DFT results

At the r2SCAN, with a whole hole level, NH4Cl (R3m) shows an absorption cross-section at the first N K-edge peak with a full core hole of 4.364 Mb, a N K-edge first-peak energy with a full core hole of 405.7 eV, a N K-edge E_0 (first inflection, FCH) of 404.5 eV and a position of the most intense feature in the nitrogen K-edge spectrum calculated with a full 1s hole of 405.7 eV.
At the r2SCAN, with a whole hole level, NH4MgF3 (P-4m2) shows an absorption cross-section at the first N K-edge peak with a full core hole of 7.084 Mb, a N K-edge first-peak energy with a full core hole of 406.1 eV, a N K-edge E_0 (first inflection, FCH) of 405.6 eV and a position of the most intense feature in the nitrogen K-edge spectrum calculated with a full 1s hole of 406.1 eV.